DFT results

With PBEsol, we obtain for a (100)-oriented surface of BaPtGa3 (space group I4mm, No. 107) (6.7 Å thick film) an electronic density of states near the Fermi level (within about 0.2 eV) of 0.656 states/eV per atom. Calculations on neutral V_Rh in SrMgRh4 (space group F-43m, No. 216) (relative to the pure elements, supercell of 24 atoms) with LDA (remark: doubtful: it includes the strain energy of another functional's geometry) yield an E_f of 1.12 eV. Calculations on Pd_Pt in PtTe5 (space group Cmmm, No. 65) (on 1 of 6 sublattice sites) with r²SCAN yield an a-axis length of 4.050 Å, a cell parameter along the b axis of 15.30 Å, a lattice parameter c of 6.119 Å, a mean distance between the dopant and its 6 nearest neighbours of 2.890 Å and a lattice volume change on a per-atom basis of -0.232 %. Calculations on ordered K0.25Li1.75O (space group P-43m, No. 215) with PBEsol+D3(BJ) (remark: doubtful: it includes the strain energy of another functional's geometry) yield a heat of formation of -1.68 eV atom⁻¹. Calculations on neutral C_i in Ba3Rh2BiO9 (space group P-3m1, No. 164) (periodic cell with 30 atoms) with HISS yield a calculated widest gap in the density of states around E_F of 0.715 eV, a calculated E_gap (HOMO-LUMO) of 0.261 eV, a total spin magnetic moment of the cell of 2 μB and a maximum spin magnetic moment on a single atom of 1.011 μB. Calculations on CaLa (space group P4/nmm, No. 129) with PBEsol yield a volume per atom of 37.4 Å3/atom. Calculations on Co_Fe in monoclinic FeAsO4 (space group P2_1/c, No. 14) (on 1 of 8 sublattice sites) with PBEsol (remark: not the ground state) yield a calculated E_gap (HOMO-LUMO) of 0.026 eV. With r²SCAN, we obtain for the (10-10) surface of CdSn3Se4 (space group R-3m) (4.8 Å film) a mean nearest-neighbour (NN) spacing of 2.679 Å, a film thickness (nucleus to nucleus) of 6.186 Å and a shortest interatomic distance d_min of 2.562 Å. With HSE06, we obtain for a (010)-oriented surface of HfPd8Al2 (space group Immm, No. 71) (10.3 Å thick film) an electronic density of states near the Fermi level (within about 0.2 eV) of 0.208 states/eV per atom. Calculations on a neutral V vacancy (site 3 of 7) in V15Co (space group Cmmm) (32-atom cell) with HSE06 yield an electronic density of states near the Fermi level (within about 0.4 eV) of 0.998 states/eV per atom. With r²SCAN, we obtain for Cu_Cr in WCr4Ga (space group F-43m, No. 216) (on 1 of 16 sublattice sites) an electronic density of states near the Fermi level (within about 0.4 eV) of 0.672 states/eV per atom. Calculations on Hf2WSi2 (space group P4/mbm, No. 127) with r²SCAN yield a bulk modulus B of 191 GPa. With PBEsol, we obtain for La6CSb2 (space group Fm-3m, No. 225) an electronic density of states near the Fermi level (within about 0.2 eV) of 1.266 states/eV per atom. Calculations on the (100) surface of Pd5Au (space group C2/m) (4.5 Å film) with r²SCAN yield a workfunction of 5.33 eV. With HSEsol, we obtain for the (100) surface of Ti2Ni (space group I4/mcm) (11.9 Å film) a calculated VBM–CBM gap of 0.00 eV. Calculations on neutral V_Na in Na3Ba3PBi2 (space group P31m, No. 157) (relative to the pure elements, supercell of 27 atoms) with r²SCAN+D3(BJ) yield an E_f of 1.48 eV. With HISS, we obtain for Zn3Al3Ga2 (space group R-3m) (remark: doubtful: it relaxed to a cell whose proportions differ from the given one's by over 8%) a calculated VBM–CBM gap of 0.00 eV. Calculations on neutral V_La (next to 4 Ag, 8 La and 1 Sr) in SrLa2Ag (space group P4mm, No. 99) (periodic cell with 32 atoms) with r²SCAN yield an electronic density of states near the Fermi level (within about 0.4 eV) of 1.128 states/eV per atom. Calculations on a (100)-oriented surface of SnPtO4 (space group Cmmm, No. 65) (13.1 Å thick film) with HSE06 yield a VBM depth below vacuum of 8.06 eV. Calculations on S_Te in NaCl-type GaTe (on 1 of 27 sublattice sites) with HSE06 (remark: doubtful) yield an electronic density of states near the Fermi level (within about 0.4 eV) of 0.399 states/eV per atom. With TM, we obtain for a (010)-oriented surface of CaO2 (space group C2/c, No. 15) (5.3 Å thick film) (remark: doubtful: the result may have an error that comes from the set-up or the analysis) an E_vac − E_CBM of 1.99 eV. Calculations on FeCo3Pd2 (space group P3m1, No. 156) with PBEsol yield a softest optical mode frequency at q = 0 (negative if unstable) of -37.50 cm⁻¹. Calculations on Ta_Al (site 2 of 2) in D022 NbAl3 (space group I4/mmm, No. 139) (on 1 of 27 sublattice sites) with PBEsol yield an energy of substitution of 1.99 eV. With SCAN, we obtain for Cu substituting for Pt in orthorhombic PtSi (space group Pnma) (25% Cu) an electronic density of states near the Fermi level (within about 0.4 eV) of 0.263 states/eV per atom. Calculations on a (010)-oriented surface of TaNb2W2Mo (space group Amm2, No. 38) (9.0 Å thick film) with r²SCAN+SOC yield a surface formation energy of 2.88 J/m^2. Calculations on Zn_As in BaRh2SnAs (space group I4mm, No. 107) (on 1 of 5 sublattice sites) with r²SCAN+SOC yield an electronic density of states near the Fermi level (within about 0.4 eV) of 0.405 states/eV per atom. Calculations on a (11-20)-oriented surface of Hf3RhS6 (space group R-3, No. 148) (9.1 Å thick film) with PBEsol yield a surface formation energy of 0.82 J/m^2. With r²SCAN, we obtain for SrAuP (space group P-6m2, No. 187) an electronic density of states near the Fermi level (within about 0.2 eV) of 0.137 states/eV per atom. With HISS, we obtain for a (11-20)-oriented surface of SnZrBr6 (space group R-3, No. 148) (10.2 Å thick film) a VBM depth below vacuum of 7.56 eV. With LDA, we obtain for a (001)-oriented surface of La4Zn2O (space group I4/mmm, No. 139) (21.8 Å thick film) (remark: doubtful: it includes the strain energy of another functional's geometry) a surface formation energy of 0.80 J/m^2. With PET-OMat-S (machine-learned potential), we obtain for Ti2WGe2 (space group P4/mbm, No. 127) (remark: without LO-TO splitting) a top zone-centre optical mode of 329 cm⁻¹. Calculations on neutral Se_S (site 2 of 3) in Ta2W2S3Se5 (space group P3m1, No. 156) (periodic cell with 36 atoms) with r²SCAN yield an electronic density of states near the Fermi level (within about 0.4 eV) of 0.327 states/eV per atom.